Task: estimate the HSE06 hybrid DFT result for a H$_{i}$ center in rutile TiO$_2$ (charge 0, spin 1/2, about C1 symmetry, nucleus: Ti with 6 O at 1.91 to 2.00 Å, 3.5 Å from the atom with the most spin) (remark: hardly checked against measurements for such a metal; much of the isotropic part may be the PAW potential's error; the orbital term is left out, and may be large).
Answer: isotropic hyperfine parameter a for ⁴⁷Ti -3.43 MHz

Task: estimate the DD-PBE0 on HSE06 geometries result for Ti on Si's site next to a vacancy of N in β-Si3N4 (P63/m) (charge 0, spin 1/2, on the N site with 3 Si at a mean 1.73 Å, about Cs symmetry, nucleus: Ti with 4 N at 1.91 to 2.75 Å, part of the defect and with the most spin) (remark: transition-metal guests' couplings missed their lab check; much of the isotropic part may be the PAW potential's error; the orbital term is left out, and may be large).
Answer: isotropic hyperfine parameter a for ⁴⁷Ti 19.0 MHz

Task: estimate the DD-PBE0 on HSE06 geometries result for Ti on Si's site in diamond cubic Si (Fd-3m) (charge -1, spin 1/2, about D2d symmetry, nucleus: Ti with 4 Si at 2.50 Å, part of the defect and with the most spin) (remark: transition-metal guests' couplings missed their lab check; sensitive to the k-mesh; much of the isotropic part may be the PAW potential's error; the orbital term is left out, and may be large).
Answer: isotropic hyperfine parameter a for ⁴⁷Ti 9.85 MHz

Task: estimate the DD-PBE0 on HSE06 geometries result for V$_{O}$-V$_{Sr}$ in antiferrodistortive SrTiO$_3$ (charge +1, spin 1/2, on the O site with 4 Sr and 2 Ti at a mean 2.49 Å, about C1 symmetry, nucleus: Ti with 6 O at 1.80 to 2.30 Å, 2.3 Å from the atom with the most spin) (remark: this charge is never the stable one; some of the distortion may be the host's own).
Answer: isotropic hyperfine parameter a for ⁴⁷Ti 0.89 MHz, ⁴⁷Ti anisotropic hyperfine coupling b (A∥ = a + 2b) -0.35 MHz, ⁴⁷Ti quadrupolar coupling constant 25.9 MHz and atomic spin population (Voronoi partitioning) -0.005 electrons

Q: What does HSE06 hybrid DFT give for a Ti$_{i}$ center in 4H-SiC (4H polytype, charge +2, spin 1, about C3v symmetry, nucleus: Ti with 6 C at 2.09 to 2.34 Å and 6 Si at 2.22 to 2.53 Å, part of the defect and with the most spin) (remark: transition-metal guests' couplings missed their lab check; much of the isotropic part may be the PAW potential's error; the orbital term is left out, and may be large)?
A: The isotropic hyperfine parameter a for ⁴⁷Ti is 20.9 MHz.

Task: estimate the HSE06 hybrid DFT result for a Ti$_{i}$ center in monoclinic HfO$_2$ (charge +1, spin 1/2, about Ci symmetry, nucleus: Ti with 6 O at 2.02 to 2.52 Å and 2 Hf at 2.51 Å, part of the defect and with the most spin) (remark: transition-metal guests' couplings missed their lab check; much of the isotropic part may be the PAW potential's error; the orbital term is left out, and may be large).
Answer: isotropic hyperfine parameter a for ⁴⁷Ti 5.03 MHz